Calculated properties

1. P4Te3 (R-3m): r²SCAN (remark: doubtful: it relaxed to a cell whose proportions differ from the given one's by over 8%) DOS within ~0.2 eV of E_F 0.130 states/eV per atom, G_H 16.36 GPa, Hill-averaged Young's modulus 40.66 GPa, elastic constant C11 106.1 GPa, elastic constant C12 42.70 GPa, elastic constant C13 25.30 GPa
2. Zr-Zn-In-Al compound ZrZnInAl (Pmmm): HSE DOS within ~0.2 eV of E_F 0.217 states/eV per atom, average Fermi velocity 9.492 10⁵ m/s
3. Cr-Ni compound CrNi4 (I4/m), on the lattice of MoNi4: HSE DOS within ~0.2 eV of E_F 0.669 states/eV per atom
4. PdTeSe (P2_1/m): GGA-PBEsol DOS within ~0.2 eV of E_F 0.438 states/eV per atom, direction-averaged Drude plasma frequency 5.140 eV, (ρλ)_avg over directions 13.94 10⁻¹⁶ Ω m², relative energy vs. the P3m1 polymorph 11.94 meV atom⁻¹